Ni2PdCu9 (P4/mmm)
functional: r2SCAN meta-GGA
states at the Fermi level per eV per atom of its element (Ni 3d): 0.64
states at the Fermi level per eV per atom of its element (Pd 4d): 0.16
states at the Fermi level per eV per atom of its element (Cu 3d): 0.18

K4Pa3UO12 (Im-3m)
functional: r2SCAN meta-GGA
other spins edge below the valence band top: 1.66 eV
other spins edge above the conduction band bottom: 0.02 eV

Ag2SnSe2 (C2/c)
functional: r2SCAN+rVV10
formation energy: -0.1 eV per atom

YOI (P4/nmm)
functional: r2SCAN with spin–orbit coupling
valence spin splitting: 0.00 meV
valence spin splitting coefficient α: 0.00 eV Å
conduction spin splitting: 0.00 meV
conduction spin splitting coefficient α: 0.00 eV Å